First-principles data

formula & space group & system & theory & remark & result \\
\hline
MgZnO2 & Pmc21 & Ru on Zn's site, an ordered alloy & r2SCAN with HSE06 band edges & less sure for a partly filled d or f shell; an unsure finite-size correction; the host's gap may be too narrow & (2+/3+) thermodynamic transition level above the valence band edge 0.56 eV; (2+/3+) thermodynamic transition level below the conduction band edge 3.30 eV \\
product complex (PC) for the ligand exchange Mo(CH$_2$CHCH$_2$)$_4$(g) + BH$_3$(g) → MoH(CH$_2$CHCH$_2$)$_3$(g) + BH$_2$CH$_2$CHCH$_2$(g) & - & singlet state & ωB97X-D3(BJ) & - & r_Mo–C (bond cleaved in the reaction) 3.65 angstrom; Mo-C MBO (bond broken on reaction) 0.00; r_B–H (bond cleaved in the reaction) 1.32 angstrom; B-H MBO (bond broken on reaction) 0.52; Mo–H separation for the bond created by the reaction 1.82 angstrom; Mayer bond order of the new Mo–H bond made by the reaction 0.40 \\
CuAu-I ordered In$_{0.5}$Ga$_{0.5}$As & P$\bar{4}$m2, #115 & $\mathrm{C_{As}}$-$\mathrm{Sn_{In}}$ complex, In and Ga in alternate (001) planes (the real alloy is mostly random), charge 0, Cs symmetry, atom: the defect's C, with 2 Ga, 1 Sn and 1 In as neighbours & r²SCAN & - & largest eigenvalue of the on-site force-constant matrix (all other atoms held fixed) 11.4 eV/Å²; on-site IFC (intermediate axis, other atoms fixed) 11.2 eV/Å²; on-site force constant along the softest direction (all other atoms fixed) 10.7 eV/Å² \\
GaAs(100)-(2×2), ending in As dimers with one H each & - & etch step *AsH + HI(g) → I (on 2 Ga) + *AsH-H (HI splitting its H-I bond), 1.28 nm² cell & ωB97M-V//r2SCAN+rVV10 & not checked against measurements & initial-state adsorption energy E$_{ads}$ (negative values indicate binding) -0.30 eV; ΔE$_{rxn}$ (separated reactants → product) -0.99 eV \\
vapor-phase ligand metathesis of HfF$_4$ with SnCl$_4$ giving HfClF$_3$ and SnCl$_3$F & - & - & PW6B95-D3(BJ)//ωB97X-D3(BJ) & not checked against measurements & Δ$_r$H(298 K) 52.8 kJ/mol \\
surface obtained by adding 13.5 F atoms per nm² to pristine Si(100) with tilted dimers in p(2×2) order & - & one impact of a neutral 25 eV Ne atom, normal incidence, impact parameters 0.72 Å to F (1.0 Å above the surface) and 1.81 Å to Si (0.2 Å below), slab at 0 K, depth measured from the topmost host atom, positive inward & r2SCAN molecular dynamics & one trajectory, not a mean & potential energy change at 0.8 fs 0.01 eV; potential energy change at 5 fs 0.17 eV; potential energy change at 9.3 fs 2.62 eV; potential energy change at 13.2 fs 9.45 eV; potential energy change at 14.4 fs 9.31 eV; potential energy change at 20.9 fs 5.18 eV \\
OH-terminated anatase TiO$_2$(001) with 4.7 terminal OH groups per nm² & - & reaction O-Ti(C5Me5)(OMe)2* + H2O → O-Ti(C5Me5)(OH)(OMe)* + MeOH (co-reactant's ligand exchange; following O-H* + Ti(C5Me5)(OMe)3 → O-Ti(C5Me5)(OMe)2* + MeOH; the grafted Ti is bonded to one O of the surface), in-plane supercell area 1.28 nm² & r2SCAN+rVV10 & - & d_Ti-O (new bond, final state) 2.00 angstrom \\
ferroelectric orthorhombic HfO$_2$ & - & $\mathrm{Mg_{Hf}}$-$\mathrm{Si_{Hf}}$ complex, charge -3, spin 1/2, about C1 symmetry, nucleus: O with 3 Hf at 2.07 to 2.14 Å, 2.72 Å from the atom with the most spin & HSE06 & the electron may be partly the host's own & Fermi contact hyperfine coupling a$_{iso}$ of ¹⁷O -39.5 MHz; A$_{dip}$(¹⁷O) (A∥ = A$_{iso}$ + 2A_dip) -3.86 MHz; C$_Q$(¹⁷O) -1.43 MHz; EFG asymmetry parameter η 0.89; Voronoi spin population of the atom 0.045 electrons; N$_s$↑ − N$_s$↓ in the atom's PAW sphere 0.004 electrons \\
tetragonal Zn$_2$SnO$_4$ & P4$_1$22, #91 & $\mathrm{Sc_{Zn}}$, at the 4a Wyckoff position, CN = 6 (O), d$_{avg}$ = 2.13 Å, growth conditions most favourable for incorporation, Δμ(Sc) = -5.45 eV, Δμ(Zn) = -0.48 eV, zero = pure element & r2SCAN with HSE06 band edges + a hydrogenic model with r2SCAN's band mass & not checked against measurements & ΔE$_f$(q = 0) with the Fermi energy at the VBM 0.59 eV \\
Al(C$_2$H$_5$)$_3$Cl(ads) → Al(C$_2$H$_5$)$_2$Cl(ads) + C$_2$H$_5$(ads) on NiAl(100) with Al termination & - & - & RPBE//rev-vdW-DF2 & - & activation energy from the adsorbed reactant 0.25 eV \\
wurtzite-type ZnS with cadmium substituted on 41.7% of the cation sites & - & relaxed lattice parameters and positions (zero stress), one Zn$_{28}$Cd$_{20}$S$_{48}$ SQS, no configurational averaging & r2SCAN+rVV10 & - & mean Born effective charge of Zn, ⊥ c 1.98 e; mean Z*$_∥$(Zn), parallel to c 2.07 e; mean Born effective charge of Cd, ⊥ c 2.07 e; mean Z*$_∥$(Cd), parallel to c 2.17 e; mean Born effective charge of S, ⊥ c -2.02 e; mean Z*$_∥$(S), parallel to c -2.11 e \\
CH$_3$CHCHC(ads) → CH$_2$CHCHC(ads) + H(ads) on hexagonal MoSi$_2$(10$\bar{1}$1) (Si termination) & - & - & harmonic transition-state theory on r2SCAN+rVV10//rev-vdW-DF2 & the same calculation in rev-vdW-DF2 missed its lab check on barriers & log₁₀ of the forward rate constant k$_f$ (s⁻¹) at 200 °C -1.4; log₁₀ of the forward rate constant k$_f$ (s⁻¹) at 300 °C 1.1; log₁₀ of the forward rate constant k$_f$ (s⁻¹) at 400 °C 2.9; lg(k$_{rev}$/s⁻¹) at 300 °C, site-normalised, unit coverages -0.1 \\